Simulation summary

Crystal & Space group & Case & Functional & Remark & Ionization energy [eV] \\
\hline
VCsBr$_{3}$ & P6$_{3}$/mmc & (11$\bar{2}$0) facet, film 7.5 angstroms in thickness & PBEsol & not the ground state & 3.0 \\
6H-cadmium diiodide & P$\bar{3}$m1 & 2D slab, 3-layer slab & revPBE+D3(BJ) & - & 6.3 \\
ZrHf$_{3}$S$_{8}$ & P2/m & 2D slab, 2-layer slab & HSE06@PBE & - & 6.9 \\
hafnium germanate & Cmmm & (100) facet, film 12.9 angstroms in thickness & LDA & - & 8.2 \\